PBE0 predicts that InAl3P2Sb2 in Cmm2 has an isotropic shear modulus μ (Hill approximation) of 37.05 GPa, an E$_{Hill}$ of 93.88 GPa, a Voigt-Reuss-Hill Poisson ratio ν$_{VRH}$ of 0.267, an empirical Vickers hardness estimate of 5.595 GPa, a longitudinal wave speed c$_{L}$ in a polycrystal of 5.375 km s⁻¹ and a polycrystalline transverse sound velocity of 3.031 km s⁻¹.

GGA-PBEsol gives Cu$_{4}$AuZr in P6/mmm an atomic volume of 14.2 Å3/atom.

HSE predicts that Ca2Au2AsSb in P3m1 has a C$_{33}$ of 56.41 GPa, a C$_{44}$ of 23.73 GPa, a Voigt-Reuss-Hill Poisson ratio ν$_{VRH}$ of 0.271, a longitudinal wave speed c$_{L}$ in a polycrystal of 3.505 km s⁻¹, a polycrystalline transverse sound velocity of 1.966 km s⁻¹ and a Debye temperature derived from elastic moduli of 225.8 K.

r²SCAN gives Bi$_{2}$YLa in R$\bar{3}$m a unit cell dimension a of 4.596 Å, a lattice constant c of 22.44 Å, a theoretical density of 7.834 g/cm3, a mean nearest-neighbour distance of 3.220 Å, a minimum distance from La to its nearest neighbors of 3.302 Å and a longest La–X distance (X = first-shell neighbor) of 3.302 Å.

TM predicts that Sn3GeS2Se6 in P3m1 (+1.6% biaxial strain in the (0001) plane) has a calculated minimum direct band gap of 0.613 eV.

HISS+SOC gives D022 tantalum trialuminide (+1% (001) biaxial strain) (remark: without LO-TO splitting) a top zone-centre optical mode of 359 cm⁻¹.

GGA-PBEsol predicts that Al$_{2}$GaP$_{3}$ in I$\bar{4}$m2 (at a pressure of 1 GPa) has a wavenumber of the lowest-lying optical phonon at the Brillouin zone centre (negative if imaginary) of 106.0 cm⁻¹, a lattice thermal conductivity at 300 K, averaged over x, y and z of 39.76 W/m·K, a κ$_{ph}$(300 K) perpendicular to the c axis of 44.17 W/m·K and a lattice thermal conductivity (κ$_{xx}$ + κ$_{yy}$ + κ$_{zz}$)/3 at 300 K with one isotope per element of 40.57 W/m·K.

HSE gives GaCuPdIr in F$\bar{4}$3m an atomic volume of 13.5 Å3/atom.

GGA-PBEsol predicts that In$_{4}$N$_{3}$P in P3m1 has an electronic DOS in a window of about ±0.2 eV centered on the Fermi energy of 0.102 states/eV per atom.

r²SCAN+D3(BJ)-ATM predicts that rhombohedral BaTiO3 in R3m has a calculated band gap of 2.80 eV. In the lab, BaTiO3 (P4mm) shows a band gap of 3.4 eV (bulk).

GW (G0W0 from r²SCAN) gives SnRhTa in F$\bar{4}$3m a calculated minimum direct band gap of 2.057 eV.

r²SCAN gives ScInBiO2 in I4mm (-1.2% biaxial strain in the (001) plane) (remark: without LO-TO splitting) a top zone-centre optical mode of 578 cm⁻¹.

rev-vdW-DF2 gives SnHfS$_{2}$Se$_{2}$ in C2/m (remark: doubtful: it includes the strain energy of another functional's geometry) a formation energy of -0.93 eV per atom.

GGA-PBEsol predicts that GaZn$_{2}$LiS$_{4}$ in I$\bar{4}$2m (at a pressure of 15 GPa) has a calculated band gap of 2.91 eV.

LDA gives In$_{4}$PAsSb$_{2}$ in Cm an electronic DOS in a window of about ±0.4 eV centered on the Fermi energy of 0.069 states/eV per atom.

PET-MAD-S 1.6 (machine-learned potential) gives MgAgZn in P-6m2 a wavenumber of the lowest-lying optical phonon at the Brillouin zone centre (negative if imaginary) of 82.23 cm⁻¹.

PET-OMAD-S+D3(BJ) (machine-learned potential) gives Te4As3PSe2 in Cm an incompressibility of 55 GPa.

HSE predicts that Cu$_{2}$V$_{3}$ in I4/mmm has an atomic volume of 12.6 Å3/atom.

optPBE-vdW predicts that metacinnabar (mercury sulfide) (+1% (001) biaxial strain) has a strain energy E$_{s}$ of 0.478 meV per atom and an average in-plane stress (σ$_{xx}$ + σ$_{yy}$)/2 (tensile > 0) of 0.305 GPa.

PET-MAD-S 1.6 (machine-learned potential) gives Cd$_{4}$Mg$_{2}$S$_{3}$Se$_{3}$ in P3m1 a formation energy of -1.05 eV per atom.

HSE predicts that Cu3Au-type Ni$_{3}$Mn (-1.6% (001) biaxial strain) (remark: without LO-TO splitting) has a top zone-centre optical mode of 301 cm⁻¹.

LDA gives ZnIr$_{2}$V in P4/mmm a formation energy of -0.45 eV per atom.

r²SCAN predicts that RuIn3 in P42/mnm (+2.4% shear strain between [001] and [110]) has a mean nearest-neighbour distance of 2.669 Å, a minimum distance from Ru to its nearest neighbors of 2.652 Å and a longest Ru–X distance (X = first-shell neighbor) of 3.099 Å.

MACE-MPA-0 (machine-learned potential) gives MgHg$_{2}$CdTe$_{4}$ in I$\bar{4}$ an atomic volume of 36.4 Å3/atom.